Calculated properties

Co1 Ge1 [Pm-3m, cubic] (spins antiparallel between neighbouring (001) planes) was studied in GGA-PBEsol (remark: doubtful: it includes the strain energy of another functional's geometry), where its E − E(FM start) equals 26.25 meV per Co atom.
Within PET-MAD-S 1.6 (machine-learned potential), Zn4SbAs [P4mm] is found to have an atomic volume of 18.8 Å3/atom.
Within MACE-MPA-0 (machine-learned potential), Ge1 Si3 [P3m1, trigonal] ([0001] axis strained uniaxially by +1.6%) is found to have a lowest q = 0 optical phonon frequency ν_opt (minus sign if imaginary) of 116.4 cm-1.
Ga2 In2 Se1 Te3 [Fmm2, orthorhombic] ([010] axis strained uniaxially by +4.5%) was studied in LAK, where its strain energy Es equals 4.889 meV/atom and its σ (uniaxial, tension positive) equals 1.016 GPa.
Within GGA-PBEsol, Mo1 Ta1 [R-3m, rhombohedral] (+1.5% equibiaxial strain in (0001)) is found to have a DOS near EF (about ±0.2 eV) of 0.760 states/eV per atom and an average in-plane stress (tensile positive) of 4.803 GPa.
Within r²SCAN, Al1 La1 Se3 [I-4m2, tetragonal] (remark: doubtful: it includes the strain energy of another functional's geometry) is found to have a formation energy per atom of -1.53 eV per atom.
Ge1 Hf3 O8 [P-43m, cubic] was studied in PBE0, where its calculated band gap equals 6.80 eV.
Bi1 Ga4 Sb3 [P-4m2, tetragonal] was studied in PBE0 (remark: doubtful: the k-mesh, or the interpolation on it, may be too coarse), where its calculated smallest direct gap equals 0.878 eV.